First-principles data

Q: What does HSE12s+SOC give for CaLaPd2As2 (space group #164) (+2.4% uniaxial strain along [11-20])?
A: The average volume per atom is 22.0 Å³/atom.

Q: What does r2SCAN+rVV10 give for Pd6FeCoAg4 (space group #139) (remark: not the ground state)?
A: The N(E) within ~0.4 eV of E_F is 0.488 states/eV per atom, the degree of spin polarisation around E_F is -38.59 % and the maximum site-projected spin moment is 3.470 Bohr magnetons.

Q: What does PET-OMat-S (machine-learned potential) give for ReRh2 (space group #63) (at 5 GPa) (remark: without LO-TO splitting)?
A: The highest-frequency Γ mode without LO–TO splitting is 263 cm⁻¹.

Task: estimate the PBEsol result for BaSrPd2As2 (space group #164).
Answer: N(E) within ~0.2 eV of E_F 0.721 states/eV per atom, polycrystalline shear modulus in the Voigt-Reuss-Hill approximation 28.66 GPa, Hill Young's modulus E_H 75.63 GPa, C11 134.4 GPa, C12 82.85 GPa and C13 35.88 GPa